Computed values

## CsAsF4 (cesium tetrafluoroarsenate(III)) in #5
BLYP results
remark: doubtful
hole eff. mass (directional harmonic avg.): 6.025 mₑ